DFT results

Calculations on Yb(OH)₂Cl in Pnma with r²SCAN+rVV10 yield a ΔEf of -2.16 eV/atom.
With r²SCAN, we obtain for Y₂ZrGe₂ in P4/mbm a ΔEf of -0.85 eV/atom.
With r²SCAN, we obtain for Sr6GaSi2 in Immm a ΔEf of -0.34 eV/atom.
With r²SCAN+U, we obtain for FeAl₄O₇ in Cmcm a ΔEf of -3.00 eV/atom.
Calculations on Sr₂MnO₄ in P2₁/c with r²SCAN+U yield a ΔEf of -2.58 eV/atom.
With r²SCAN+rVV10, we obtain for NaTlThCl₆ in P-31c a ΔEf of -2.15 eV/atom.
Calculations on Cu₃Ag in Imma with r²SCAN yield a ΔEf of 0.09 eV/atom.
Calculations on TaMnFe₄ in F-43m with r²SCAN yield a ΔEf of -0.11 eV/atom.
With r²SCAN+rVV10, we obtain for Rb₂PaI₅F in I4mm a ΔEf of -1.79 eV/atom.
Calculations on GdTmAg2Te4 in Cmm2 with r²SCAN+rVV10 yield a ΔEf of -1.06 eV/atom.
Calculations on KLi₂Bi₃S₆ in C2/m with r²SCAN yield a ΔEf of -0.85 eV/atom.
Calculations on Y2MgVO6 in P21/c with r²SCAN+U yield a ΔEf of -3.38 eV/atom.
Calculations on CsTl2Cu2F7 in Immm with r²SCAN yield a ΔEf of -2.05 eV/atom.
Calculations on Ag₄HgCl₈ in P-1 with r²SCAN+rVV10 yield a ΔEf of -0.64 eV/atom.
With r²SCAN, we obtain for CaAg₆Ga₂ in P4/mmm a ΔEf of -0.17 eV/atom.
Calculations on Ca₂NdBiO₆ in R3 with r²SCAN yield a ΔEf of -2.59 eV/atom.